Simulation summary

[scalar-relativistic r2SCAN] single gas-phase pair of neutral Ge and Sb atoms, spin-polarized (unrestricted), lowest state found: net number of unpaired spins at a separation of 0.8 Å = 1, net number of unpaired spins at a separation of 0.9 Å = 1, net number of unpaired spins at a separation of 1 Å = 1, net number of unpaired spins at a separation of 1.1 Å = 1, net number of unpaired spins at a separation of 1.2 Å = 1, net number of unpaired spins at a separation of 1.3 Å = 1
[scalar-relativistic CCSD(T)] Al–Al pair (neutral atoms, isolated), spin-polarized (unrestricted), lowest state found (remark: unlike r2SCAN's): net number of unpaired spins at a separation of 0.15 Å = 0.00, net number of unpaired spins at a separation of 0.7 Å = 0.00
[scalar-relativistic r2SCAN] single gas-phase pair of neutral Ti and Tl atoms, spin-polarized (unrestricted), lowest state found: net number of unpaired spins at a separation of 0.7 Å = 3, net number of unpaired spins at a separation of 0.8 Å = 3, net number of unpaired spins at a separation of 0.9 Å = 3, net number of unpaired spins at a separation of 1 Å = 3, net number of unpaired spins at a separation of 1.1 Å = 3, net number of unpaired spins at a separation of 1.2 Å = 5
[scalar-relativistic CCSD(T)] single gas-phase pair of neutral Xe and La atoms, spin-polarized (unrestricted), lowest state found (remark: less sure, as one determinant describes the pair poorly; unlike r2SCAN's): net number of unpaired spins at a separation of 1.4 Å = 1
[scalar-relativistic r2SCAN] Se–Se pair (neutral atoms, isolated), spin-polarized (unrestricted), lowest state found: net number of unpaired spins at a separation of 2 Å = 2
[scalar-relativistic r2SCAN] single gas-phase pair of neutral Ni and Te atoms, spin-polarized (unrestricted), lowest state found: net number of unpaired spins at a separation of 0.8 Å = 0.00, net number of unpaired spins at a separation of 0.9 Å = 0.00, net number of unpaired spins at a separation of 1 Å = 0.00, net number of unpaired spins at a separation of 1.1 Å = 0.00, net number of unpaired spins at a separation of 1.2 Å = 2, net number of unpaired spins at a separation of 1.3 Å = 2
[scalar-relativistic r2SCAN] an isolated pair of neutral Sr and Ru atoms, lowest electronic state found, spin-unrestricted: net number of unpaired spins at a separation of 1.8 Å = 0.00, net number of unpaired spins at a separation of 2 Å = 2, net number of unpaired spins at a separation of 2.2 Å = 2
[scalar-relativistic PBE0] an isolated pair of neutral As and Tc atoms, lowest electronic state found, spin-unrestricted (remark: unlike r2SCAN's): net number of unpaired spins at a separation of 0.3 Å = 2, net number of unpaired spins at a separation of 1.3 Å = 0.00
[scalar-relativistic Hartree-Fock] an isolated pair of neutral F and Nb atoms, lowest electronic state found, spin-unrestricted (remark: unlike r2SCAN's): net number of unpaired spins at a separation of 0.9 Å = 4, net number of unpaired spins at a separation of 1 Å = 4, net number of unpaired spins at a separation of 1.1 Å = 2, net number of unpaired spins at a separation of 1.2 Å = 2
[scalar-relativistic PBE0] single gas-phase pair of neutral Ti and Nb atoms, spin-polarized (unrestricted), lowest state found (remark: unlike r2SCAN's): net number of unpaired spins at a separation of 1.6 Å = 3
[scalar-relativistic LDA] single gas-phase pair of neutral Ag and Os atoms, spin-polarized (unrestricted), lowest state found (remark: unlike r2SCAN's): net number of unpaired spins at a separation of 0.45 Å = 1, net number of unpaired spins at a separation of 0.7 Å = 1
[scalar-relativistic ωB97M-V] single gas-phase pair of neutral N and Lu atoms, spin-polarized (unrestricted), lowest state found (remark: unlike r2SCAN's): net number of unpaired spins at a separation of 0.2 Å = 2, net number of unpaired spins at a separation of 0.25 Å = 2, net number of unpaired spins at a separation of 0.3 Å = 2, net number of unpaired spins at a separation of 0.35 Å = 2, net number of unpaired spins at a separation of 0.4 Å = 2, net number of unpaired spins at a separation of 0.45 Å = 2
[scalar-relativistic MP2] single gas-phase pair of neutral O and Ti atoms, spin-polarized (unrestricted), lowest state found (remark: unlike r2SCAN's): net number of unpaired spins at a separation of 0.45 Å = 0.00
[scalar-relativistic r2SCAN] an isolated pair of neutral Ne and Tl atoms, lowest electronic state found, spin-unrestricted: net number of unpaired spins at a separation of 1.2 Å = 1, net number of unpaired spins at a separation of 1.3 Å = 1, net number of unpaired spins at a separation of 1.4 Å = 1, net number of unpaired spins at a separation of 1.5 Å = 1, net number of unpaired spins at a separation of 1.6 Å = 1, net number of unpaired spins at a separation of 1.8 Å = 1
[scalar-relativistic CCSD(T)] single gas-phase pair of neutral Mo and Bi atoms, spin-polarized (unrestricted), lowest state found (remark: unlike r2SCAN's): net number of unpaired spins at a separation of 0.5 Å = 3, net number of unpaired spins at a separation of 1.5 Å = 1
[scalar-relativistic r2SCAN] single gas-phase pair of neutral Mn and Rb atoms, spin-polarized (unrestricted), lowest state found: net number of unpaired spins at a separation of 1.2 Å = 2, net number of unpaired spins at a separation of 1.3 Å = 2, net number of unpaired spins at a separation of 1.5 Å = 2, net number of unpaired spins at a separation of 1.6 Å = 2, net number of unpaired spins at a separation of 1.8 Å = 4, net number of unpaired spins at a separation of 2 Å = 4